Simulation summary

- Rh2FeSb in I4/mmm: PBEsol+SOC calculated band gap 0.00 eV
- TaHfSi2P2 in #99, fixed TaNbSi2P2 cell: PBEsol mean nearest-neighbour distance 2.523 Å, mean distance between the hafnium site and the 9 closest atoms 2.653 Å